Simulation summary

Crystal, Case, Method, Remark, Fragmentation energy at 0 K [eV]
GeH2⁻ + H dissociation channel of isolated GeH3⁻, -, ωB97M-V//ωB97X-D3(BJ), not checked against measurements, 2.98
gas-phase dissociation WOCl4(SMe2)⁺ (in loosely held pieces) → WOCl4 + Me2S⁺, -, ωB97M-V//ωB97X-D3(BJ), not checked against measurements; DFT may falsely share the charge between the ion's pieces, 0.48
reaction NFBr⁺(g) → NF⁺(g) + Br(g), -, ωB97M-V//ωB97X-D3(BJ), not checked against measurements, 3.22
gas-phase dissociation Nb(OEt)2⁻ → Nb(OEt)⁻ + OEt, -, ωB97M-V//ωB97X-D3(BJ), not checked against measurements; a structure keeps a stray imaginary mode, 4.96
gas-phase dissociation 2-C4F8⁻ → CF3CFCFCF2 + F⁻, parent molecule: (E)-octafluoro-2-butene, ωB97M-V//ωB97X-D3(BJ), not checked against measurements; the ion is twisted about the double bond, 2.39
the gas-phase dissociation Sn(CH2Ph)Cl3⁺ → SnCl3⁺ + CH2Ph, -, ωB97M-V//ωB97X-D3(BJ), not checked against measurements, 2.50
CoHF⁻ + H dissociation channel of isolated CoH2F⁻, -, ωB97M-V//ωB97X-D3(BJ), not checked against measurements; a structure keeps a stray imaginary mode, 2.19
gas-phase dissociation AlMe2(OtBu)⁺ → AlMe(OtBu) + CH3⁺, -, ωB97M-V//ωB97X-D3(BJ), not checked against measurements, 4.47
gas-phase dissociation VO(OiPr)⁺ → V(OiPr) + O⁺, -, ωB97M-V//ωB97X-D3(BJ), "not checked against measurements; unsure, as CCSD(T) disagrees", 12.52
gas-phase dissociation Ru(CO)4(PMe3)⁺ → Ru(CO)4⁺ + PMe3, -, ωB97M-V//ωB97X-D3(BJ), not checked against measurements; far from the other functionals, 2.45
the gas-phase dissociation RhCp⁺ → Rh⁺ + Cp, -, ωB97M-V//ωB97X-D3(BJ), not checked against measurements; an atom's spin-orbit lowering may be too small, 3.84
the gas-phase dissociation SnCl2(NCMe)⁻ (in loosely held pieces) → SnCl(NCMe)⁻ (as loosely held pieces) + Cl, NCMe: acetonitrile, ωB97M-V//ωB97X-D3(BJ), not checked against measurements, 4.25